Formula & Case & Method & Result \\
\hline
insertion reaction HfI$_{4}$ + GeH$_{2}$ → Hf(GeH$_{2}$I)I$_{3}$ in the gas phase & - & ωB97X-D3(BJ) & reacting Hf-I bond length in reactant 1 2.64 Å; Mayer bond order of the first reactant's reacting hafnium–iodine bond 1.26; q$_{Hirshfeld}$(Hf) in the first reactant 0.39 e \\
gas-phase protolysis Hf(N(CH3)2)3Cp + HI → Hf(N(CH3)2)2CpI + HN(CH3)2 & - & ωB97X-D3(BJ) & length of the newly formed Hf–I bond in the first product 2.75 Å; BO_Mayer(Hf–I) of the new bond in product 1 0.99; charge on Hf in the first product from Hirshfeld population analysis 0.54 e; H–N internuclear separation for the new bond in the second-listed product 1.01 Å; second-product Mayer bond order for the newly created H–N bond 0.98 \\
transition state of the gas-phase ligand metathesis of HfI$_{4}$ with BCl$_{3}$ yielding HfClI$_{3}$ and BCl$_{2}$I & singlet path, step 1 of 2 & ωB97X-D3(BJ) & distance between the Hf and I atoms whose bond is broken in the reaction 2.74 Å; MBO of the Hf–I bond that breaks in the reaction 0.94; distance between the B and Cl atoms whose bond is broken in the reaction 1.84 Å; MBO of the B–Cl bond that breaks in the reaction 1.00; Hf–Cl distance (bond formed in the reaction) 2.74 Å; Mayer bond order of the Hf–Cl bond formed in the reaction 0.36 \\
homogeneous gas reaction in which HfI$_{4}$ and SiH(CH$_{3}$)$_{3}$ swap ligands to yield HfHI$_{3}$ and SiI(CH$_{3}$)$_{3}$ & - & ωB97X-D3(BJ) & reacting Hf-I bond length in reactant 1 2.64 Å; Mayer bond order of the first reactant's reacting hafnium–iodine bond 1.26; q$_{Hirshfeld}$(Hf) in the first reactant 0.39 e; R_Si–H (reacting bond in reactant 2) 1.49 Å; MBO(Si–H) for the reacting bond in the second reactant 0.94; q$_{Hirshfeld}$(Si) in reactant 2 0.36 e \\